DFT results

KLiMgO$_{2}$ in C2/m, monoclinic was studied in vdW-DF-cx (remark: doubtful: it includes the strain energy of another functional's geometry), where its E$_{f}$ equals -2.1 eV atom⁻¹.

Within r2SCAN+D3(BJ), La$_{2}$CuSi in Fm$\bar{3}$m, cubic is found to have an E$_{f}$ of -0.4 eV atom⁻¹.

Within DFT-PBEsol, MgAl$_{2}$Se$_{4}$ in I$\bar{4}$2m, tetragonal is found to have an E$_{f}$ of -0.9 eV atom⁻¹.

BeHg$_{3}$Te$_{4}$ in I$\bar{4}$2m, tetragonal was studied in DFT-PBEsol, where its E$_{f}$ equals -0.2 eV atom⁻¹.